Simulation summary

| formula | method | calculated band gap [eV] |
|---|---|---|
| palmierite-type Ba3Nb2O8 | hybrid DFT (HSE06) | 6.15 |